formula & symmetry & case & theory & remark & result \\
\hline
orthorhombic Ni$_2$MgCa$_2$ & Immm & (1 0 0) face, 6.2 Å film & OFR2 & doubtful & density of states within about 0.2 eV of the Fermi energy 0.559 states/eV per atom \\
trigonal SnPd$_6$La$_2$ & P-3m1 & - & TM & - & density of states within about 0.2 eV of the Fermi energy 0.584 states/eV per atom \\
tetragonal WAs & I4$_1$md & (1 1 0) face, 7.1 Å film & DFT (PBEsol) & - & density of states within about 0.2 eV of the Fermi energy 0.600 states/eV per atom \\
CuAlGe & F-43m & (110) surface, 8.1 Å film & DFT-LDA & - & density of states within about 0.2 eV of the Fermi energy 0.287 states/eV per atom \\
Pt5PdCu4 & P4/mmm & (110) surface, 7.7 Å film & HSE06 hybrid DFT & doubtful & density of states within about 0.2 eV of the Fermi energy 0.447 states/eV per atom \\
tetragonal Cr$_4$Mo$_3$ & I4/mmm & (1 1 0) face, 10.5 Å film & r2SCAN meta-GGA & - & density of states within about 0.2 eV of the Fermi energy 0.761 states/eV per atom \\
orthorhombic TaTi & Cmmm & (1 0 0) face, 9.3 Å film & r2SCAN meta-GGA & - & density of states within about 0.2 eV of the Fermi energy 1.657 states/eV per atom \\
orthorhombic Al$_4$CuPdCa$_2$ & Amm2 & - & vdW-DF2 & - & density of states within about 0.2 eV of the Fermi energy 0.421 states/eV per atom \\
Mg3RhAg2 & P-3m1 & (10-10) surface, 7.8 Å film & DFT (PBEsol) & doubtful & density of states within about 0.2 eV of the Fermi energy 0.382 states/eV per atom \\
trigonal Ru$_2$BaO$_6$ & P-31m & (11-20) face, 10.6 Å film & r2SCAN meta-GGA & - & density of states within about 0.2 eV of the Fermi energy 0.498 states/eV per atom \\
trigonal Pd$_2$ZrLaSb$_2$ & P-3m1 & - & HSE06 hybrid DFT & - & density of states within about 0.2 eV of the Fermi energy 0.404 states/eV per atom \\
Cu8Al & I4/mmm & - & r2SCAN-L & - & density of states within about 0.2 eV of the Fermi energy 0.323 states/eV per atom \\
La2Sc2Bi2P & I4/mmm & (100) surface, 12.1 Å film & HSE06 hybrid DFT & - & density of states within about 0.2 eV of the Fermi energy 0.665 states/eV per atom \\
Y2NiGe6 & Amm2 & (010) surface, 5.9 Å film & DFT (PBEsol) & - & density of states within about 0.2 eV of the Fermi energy 0.548 states/eV per atom \\
hexagonal Ni$_2$Y$_2$Te & P-6m2 & - & DFT-LDA & - & density of states within about 0.2 eV of the Fermi energy 1.163 states/eV per atom \\
tetragonal Pt$_5$Y$_4$Ca & P4/mmm & (1 0 1) face, 13.5 Å film & r2SCAN+SOC & - & density of states within about 0.2 eV of the Fermi energy 0.542 states/eV per atom \\
tetragonal Cu$_7$Ag & I4/mmm & - & DFT (PBEsol) & - & density of states within about 0.2 eV of the Fermi energy 0.305 states/eV per atom; G$_{VRH}$ 57.06 GPa; Hill Young's modulus E$_H$ 153.0 GPa; elastic constant C$_{11}$ 202.7 GPa; elastic constant C$_{12}$ 138.0 GPa; elastic constant C$_{13}$ 140.6 GPa \\
YTiNbIr2 & I-4m2 & (100) surface, 4.3 Å film & r2SCAN meta-GGA & - & density of states within about 0.2 eV of the Fermi energy 0.805 states/eV per atom \\
TaCo6Al5 & Cmmm & (010) surface, 18.3 Å film & DFT (PBEsol) & - & density of states within about 0.2 eV of the Fermi energy 0.663 states/eV per atom; highest spin magnetic moment among all atomic sites 0.000 μB \\
Heusler GaNi$_2$Zr & - & (1 1 0) face, 4.3 Å film & r2SCAN+SOC & - & density of states within about 0.2 eV of the Fermi energy 0.936 states/eV per atom \\
tetragonal Sc$_5$CN$_4$ & I4/m & - & optB88-vdW & - & density of states within about 0.2 eV of the Fermi energy 0.306 states/eV per atom \\
tetragonal InZn$_2$Au$_2$ & P4/mbm & (1 0 0) face, 11.7 Å film & r2SCAN+SOC & - & density of states within about 0.2 eV of the Fermi energy 0.304 states/eV per atom \\
tetragonal PdMg$_2$ & I4/mcm & (1 0 0) face, 6.3 Å film & DFT (PBEsol) & - & density of states within about 0.2 eV of the Fermi energy 0.421 states/eV per atom \\
cubic VCo & Pm-3m & - & r2SCAN meta-GGA & - & density of states within about 0.2 eV of the Fermi energy 0.503 states/eV per atom; avg. Fermi velocity v$_F$ 3.117 10⁵ m/s; spin polarization P close to the Fermi level 68.29 %; highest spin magnetic moment among all atomic sites 1.551 μB \\